First-principles data

formula & symmetry & system & functional & remark & result & measured \\
\hline
triclinic C10H10Cl2ZnN6O2 & P-1 & at the lattice parameters of C10H10Cl2HgN6O2 & GW (G₀W₀@PBE) & - & calculated band gap 5.14 eV & - \\
rhombohedral magnesium zinc bismuth selenide MgZnBi4Se8 & R3m & - & DFT-PBEsol & - & calculated band gap 0.26 eV & - \\
chalcopyrite AgGaS2 & I-42d & +1.6% biaxial strain parallel to (110), zero out-of-plane strain & RS-DDH & - & calculated smallest direct gap 2.080 eV & unstrained AgGaS2 (I-42d): band gap 2.67 eV \\
D024 ZrPd3 & P63/mmc & - & MACE-MPA-0 (machine-learned potential) & without LO-TO splitting & top optical phonon 206 cm⁻¹ & - \\
trigonal Al3 Ga3 N2 P4 & P3m1 & -2.4% biaxial strain parallel to (11-20) & r²SCAN+D4 & - & calculated band gap 0.32 eV & - \\
Zn3CdGa2N2O4 & P1 & -0.75% uniaxial strain along [100] & PET-MAD-S 1.6 (machine-learned potential) & - & volume 12.3 Å³ per atom & - \\
Sc2Y2GaN5 & R-3m & on the lattice of Sc2In2GaN5 & GW (G₀W₀@HSE06) & - & calculated smallest direct gap 1.904 eV & - \\
monoclinic CoNi2 intermetallic & C2/m & - & DFT-PBEsol & - & density of states within about 0.2 eV of the Fermi level 1.068 states/eV per atom; spin polarisation near the Fermi level -71.00 %; largest spin moment on one atom 1.660 μB & - \\